Simulation summary

La8Pt2Se2TeS3 [C2/m], -2.25% biaxial strain in the (100) plane | r2SCAN meta-GGA | density of states N(E) averaged over approximately EF ± 0.4 eV: 0.593 states/eV per atom | strain energy: 15.95 meV/atom | average in-plane stress (σxx + σyy)/2 (tensile > 0): -4.357 GPa
Ag2ZnAlTe4 [Ama2] | r2SCAN meta-GGA | density of states N(E) averaged over approximately EF ± 0.4 eV: 0.334 states/eV per atom | E − E(I-4 ordering): 12.00 meV/atom
Nb6V7 [R-3m] | DFT (PBEsol) | density of states N(E) averaged over approximately EF ± 0.4 eV: 1.092 states/eV per atom
C4N5S3 [P-1], -1% (100) biaxial strain | DFT-LDA | density of states N(E) averaged over approximately EF ± 0.4 eV: 0.188 states/eV per atom